formula & case & method & remark & result \\
\hline
MgZnO2 (Pmc21) with Al on 12.5% of the Zn sites (2.6×10²¹ cm⁻³) & ordered alloy, periodic array of neutral dopants, at the undoped r2SCAN lattice, no spin-orbit coupling & LAK on r2SCAN geometries & not checked against measurements & shift of the lowest VBM sublevel (doped − undoped) -0.500 eV; spectral weight of the lowest sublevel of the split valence band edge 11 %; valence band edge shift due to doping (second split component from the bottom) -0.055 eV; spectral weight carried by the second-lowest component of the split valence band maximum 72 % \\
ZnO (P63mc) with As on 2.78% of the Zn sites (1.2×10²¹ cm⁻³) & periodic array of neutral dopants, at the undoped r2SCAN lattice, site symmetry m, no spin-orbit coupling & HSE06 on r2SCAN geometries & not checked against measurements; another form is close in energy, and other methods may prefer it & shift of the lowest VBM sublevel (doped − undoped) -0.032 eV; spectral weight of the lowest sublevel of the split valence band edge 41 %; valence band edge shift due to doping (second split component from the bottom) 0.028 eV; spectral weight carried by the second-lowest component of the split valence band maximum 38 % \\
N-doped 2H-MoS₂ (P63/mmc) with 1.56% of S sites substituted (5.8×10²⁰ cm⁻³) & periodically doped bulk layered solid, neutral dopants, cell held at the pristine r2SCAN+rVV10 size and shape, no spin-orbit interaction & LAK on r2SCAN+rVV10 geometries & not checked against measurements & shift of the lowest VBM sublevel (doped − undoped) -0.597 eV; spectral weight of the lowest sublevel of the split valence band edge 14 %; valence band edge shift due to doping (second split component from the bottom) 0.133 eV; spectral weight carried by the second-lowest component of the split valence band maximum 84 % \\
V-doped Ge (Fd-3m, 3.12 at.% substitutional V, 1.4×10²¹ cm⁻³) & periodically repeated neutral dopants, lattice constants fixed at the undoped r2SCAN values, no SOC, L-point conduction band edge & LAK on r2SCAN geometries & not checked against measurements & doping-induced shift of the lowest level of the split valence band edge (majority spin) -0.264 eV; majority-spin spectral weight of the lowest VBM sublevel 75 %; energy shift on doping of the second-lowest component of the split valence band maximum in the majority-spin channel 1.361 eV; spectral weight of the second-lowest VBM-derived level (majority spin) 9 %; doping-induced shift of the third-lowest split valence-band-edge level (majority spin) 1.807 eV; SW of the third-lowest valence-band-edge sublevel, majority spin 12 % \\
Ge-doped 2H-MoSe₂ (P63/mmc) with 2.08% of Se sites substituted (6.7×10²⁰ cm⁻³) & periodically doped bulk layered solid, neutral dopants, cell held at the pristine r2SCAN+rVV10 size and shape, no spin-orbit interaction & LAK on r2SCAN+rVV10 geometries & not checked against measurements; the valence band edge is ill-defined & shift of the lowest VBM sublevel (doped − undoped) -0.080 eV; spectral weight of the lowest sublevel of the split valence band edge 80 %; valence band edge shift due to doping (second split component from the bottom) 0.570 eV; spectral weight carried by the second-lowest component of the split valence band maximum 18 % \\
MgZnO₂ (Pmc2₁) with 1.56% Cl on the O site, 6.6×10²⁰ Cl atoms/cm³ & ordered alloy, periodic array of neutral dopants, site beside 2 Mg and 2 Zn, at the undoped r2SCAN lattice, site symmetry m, no spin-orbit coupling & LAK on r2SCAN geometries & not checked against measurements; another form is close in energy, and other methods may prefer it & shift of the lowest VBM sublevel (doped − undoped) -0.052 eV; spectral weight of the lowest sublevel of the split valence band edge 32 %; valence band edge shift due to doping (second split component from the bottom) 0.021 eV; spectral weight carried by the second-lowest component of the split valence band maximum 58 % \\
ZnO (space group P63mc) with 1.39% Nb occupancy of the Zn sites (5.9×10²⁰ Nb atoms per cm³) & periodic neutral dopants, r2SCAN lattice of the undoped material, dopant site symmetry m, SOC not included & r2SCAN & not checked against measurements; another form is close in energy, and other methods may prefer it & doping-induced shift of the lowest level of the split valence band edge (majority spin) -0.296 eV; majority-spin spectral weight of the lowest VBM sublevel 16 %; energy shift on doping of the second-lowest component of the split valence band maximum in the majority-spin channel 0.051 eV; spectral weight of the second-lowest VBM-derived level (majority spin) 74 % \\
cubic SrTiO₃ (Pm-3m) with La/(La+Sr) = 3.7% (6.2×10²⁰ cm⁻³) & periodically doped with neutral impurities, r2SCAN cell parameters from before doping, excluding SOC & TASK on r2SCAN geometries & not checked against measurements; forms that distort the whole host were lower & shift of the lowest VBM sublevel (doped − undoped) -0.091 eV; spectral weight of the lowest sublevel of the split valence band edge 11 %; valence band edge shift due to doping (second split component from the bottom) -0.030 eV; spectral weight carried by the second-lowest component of the split valence band maximum 88 % \\
thallium-doped Si₃Ge (P-4m2) with [Tl_Ge] = 1.5×10²¹ cm⁻³ (12.5% of that sublattice) & periodically doped ordered alloy, neutral impurities, r2SCAN cell parameters from before doping, excluding SOC & r2SCAN & not checked against measurements & shift of the lowest VBM sublevel (doped − undoped) -0.818 eV; spectral weight of the lowest sublevel of the split valence band edge 15 %; valence band edge shift due to doping (second split component from the bottom) 0.343 eV; spectral weight carried by the second-lowest component of the split valence band maximum 82 % \\
Ga-site-doped GaN (P63mc, [Hg]/([Hg]+[Ga]) = 6.25%, N_Hg = 2.7×10²¹ cm⁻³) & periodically doped with neutral impurities, r2SCAN cell parameters from before doping, excluding SOC & LAK on r2SCAN geometries & not checked against measurements; the valence band edge is ill-defined & doping-induced shift of the lowest level of the split valence band edge (majority spin) -0.272 eV; majority-spin spectral weight of the lowest VBM sublevel 30 %; energy shift on doping of the second-lowest component of the split valence band maximum in the majority-spin channel 0.186 eV; spectral weight of the second-lowest VBM-derived level (majority spin) 59 % \\
diamond (Fd-3m) with Ga on 0.781% of the C sites (1.4×10²¹ cm⁻³) & periodic array of neutral dopants, at the undoped r2SCAN lattice, no spin-orbit coupling & TASK on r2SCAN geometries & not checked against measurements; its carriers are neither clearly free nor bound; the valence band edge is ill-defined & doping-induced shift of the lowest level of the split valence band edge (minority spin) -0.616 eV; share of the valence-band-edge spectral weight in its lowest-energy split component (minority spin) 39 %; shift due to doping of the second-lowest minority-spin level arising from the splitting of the valence band maximum (VBM) 0.534 eV; spectral weight of the second-lowest-energy component of the split valence band maximum in the minority-spin channel 58 % \\
2H-MoS₂:Ti (P63/mmc, 12.5% Mo-site substitution, [Ti] = 2.3×10²¹ cm⁻³) & periodically doped bulk layered solid, neutral dopants, cell held at the pristine r2SCAN+rVV10 size and shape, no spin-orbit interaction & r2SCAN on r2SCAN+rVV10 geometries & not checked against measurements & shift of the lowest VBM sublevel (doped − undoped) -0.628 eV; spectral weight of the lowest sublevel of the split valence band edge 19 %; valence band edge shift due to doping (second split component from the bottom) 0.433 eV; spectral weight carried by the second-lowest component of the split valence band maximum 79 % \\
InN (P63mc) with Si on 6.25% of the In sites (2.0×10²¹ cm⁻³) & periodic array of neutral dopants, at the undoped r2SCAN lattice, no spin-orbit coupling & HSE06 on r2SCAN geometries & not checked against measurements & shift of the lowest VBM sublevel (doped − undoped) -0.634 eV; spectral weight of the lowest sublevel of the split valence band edge 8 %; valence band edge shift due to doping (second split component from the bottom) -0.048 eV; spectral weight carried by the second-lowest component of the split valence band maximum 78 % \\
Mo_Sn-doped Zn₂SnO₄ (P₄₁₂₂) at 25% site fraction, 3.1×10²¹ Mo/cm³ & periodically doped with neutral impurities, r2SCAN cell parameters from before doping, excluding SOC & LAK on r2SCAN geometries & not checked against measurements & doping-induced shift of the lowest level of the split valence band edge (majority spin) -0.193 eV; majority-spin spectral weight of the lowest VBM sublevel 22 %; energy shift on doping of the second-lowest component of the split valence band maximum in the majority-spin channel 0.020 eV; spectral weight of the second-lowest VBM-derived level (majority spin) 71 % \\
Sn-doped 2H-WSe₂ (P63/mmc) with 4.17% of W sites substituted (6.7×10²⁰ cm⁻³) & bulk layered structure, periodic neutral dopants, host r2SCAN+rVV10 lattice, Wyckoff site symmetry -6m2, SOC off & TASK on r2SCAN+rVV10 geometries & not checked against measurements; another form is close in energy, and other methods may prefer it; the valence band edge is ill-defined & doping-induced shift of the lowest level of the split valence band edge (minority spin) -0.218 eV; share of the valence-band-edge spectral weight in its lowest-energy split component (minority spin) 54 %; shift due to doping of the second-lowest minority-spin level arising from the splitting of the valence band maximum (VBM) 0.071 eV; spectral weight of the second-lowest-energy component of the split valence band maximum in the minority-spin channel 33 % \\
anatase TiO₂ (I41/amd) containing 1.8×10²¹ cm⁻³ substitutional Cl on O sites (3.12% site fraction) & periodic neutral dopants, r2SCAN lattice of the undoped material, dopant site symmetry m, SOC not included & r2SCAN & not checked against measurements & shift of the lowest VBM sublevel (doped − undoped) -0.138 eV; spectral weight of the lowest sublevel of the split valence band edge 33 %; valence band edge shift due to doping (second split component from the bottom) -0.033 eV; spectral weight carried by the second-lowest component of the split valence band maximum 41 % \\